First-principles data

elementary step BH3(ad) → BH2(ad) + H(ad) on acac-modified Rh(111) (ligand density 1.3 nm⁻²), 1.57 nm² cell, acac: acetylacetonate / rev-vdW-DF2 (remark: this method missed its lab check on clean surfaces' barriers; any barrier to entering the layer is left out) / transition-state level on the energy profile, with the gas-phase reactant as zero -2.58 eV
cleavage of free Ru(C2H4)(CO)2⁺ into Ru(CO)2 and C2H4 with the charge remaining on Ru(CO)2 / ωB97M-V//ωB97X-D3(BJ) (remark: not checked against measurements; unsure, as CCSD(T) disagrees) / ΔE_diss(0 K) 1.75 eV
S substituting for Al at the Σ5 (210)[001] symmetric tilt grain boundary in CsCl-type NiAl, 2.73 solute atoms per nm² / LAK + Landauer transport (remark: the same calculation in r2SCAN missed its lab check on pure metals' clean boundaries; may not be converged) / ΔRA relative to the clean boundary 0.037 fΩ m² / resistance-area product 0.888 fΩ m² / mean electron reflectivity 47.4 % / Landauer conductance per unit cross-sectional area 0.5333 ×10¹⁵ S/m²
Si(100)-(2×1):H,OH with one of each on every dimer and all OH along the same edge of the row, Cl atom (bonded to B; one of 3 alike) of intact adsorbed BCl3, coverage 0.85 per nm² / PBEsol ΔSCF on r2SCAN+rVV10 geometries (remark: its lab check passed, but had no case like this; at best metastable, as a reacted form is lower) / Cl 2p3/2 core-electron binding energy (CEBE) from the adsorbate-free substrate's vacuum level on a scale anchored to one measured line 203.52 eV